rhombohedral I₆In₂RbY (space group R3, no. 146) by DFT (PBEsol) (remark: doubtful) => conduction-band effective mass 1.76 m0
tetragonal Cd₂Pb₃S₅ (space group I4/mmm, no. 139), +1.5% biaxial strain parallel to (100) by r²SCAN+rVV10 => conduction-band effective mass 0.26 m0